DFT results

Compound  Space group  System  Functional  Isotropic ¹³C hyperfine coupling a [MHz]  Axial ¹³C hyperfine coupling b (A∥ = a + 2b) [MHz]  Net spin on the atom (in its Voronoi cell) [electrons]  Net s spin on the atom (in its PAW sphere) [electrons]  Net p spin on the atom (in its PAW sphere) [electrons]
4H-SiC  P63mc  B on Si's site, 4H polytype, charge 0, spin 1/2, on the hexagonal site of Si, about Cs symmetry, nucleus: C with 4 Si at 1.88 to 1.89 Å, 2.96 Å from the atom with the most spin  HSE06  11.5  4.42  0.040  0.002  0.023
C  Fd-3m  F on C's site, charge +2, spin 1/2, about C3v symmetry, nucleus: C with 4 C at 1.53 to 1.55 Å, 2.53 Å from the atom with the most spin, mean of 3 alike, the higher in isotropic coupling's size of 2 such  HSE06  10.2  0.82  0.006  0.001  0.002